Q: What does r²SCAN+SOC give for Ir3Si (101) in I4/mcm (10.9 Å slab)?
A: The workfunction is 5.09 eV.

Q: What does LDA give for Ta2Mo (110) in I4/mmm (9.1 Å slab)?
A: The workfunction is 4.46 eV.

Task: estimate the HSE06 result for a (100) film of BaAuNiSn2 (about 9 Å thick (on the ordered crystal's own axes), with Ge for the outermost Sn).
Answer: workfunction 3.73 eV

Task: estimate the PBEsol result for TiNb3 (110) in Fm-3m (4.6 Å slab).
Answer: workfunction 4.50 eV

Q: What does PBEsol give for LaIr2PdAl4 (10-10) in R-3m (6.1 Å slab)?
A: The workfunction is 3.48 eV.

Task: estimate the HSE06 result for ZrTiC2 (11-20) in R-3m (4.8 Å slab).
Answer: workfunction 3.74 eV

Q: What does PBEsol give for La3Pd3Ge (010) in Imm2 (8.6 Å slab)?
A: The workfunction is 3.37 eV.

Task: estimate the PBEsol result for a (110) film of Sr4ZnIn (about 8 Å thick, with Cd for the outermost In).
Answer: workfunction 2.76 eV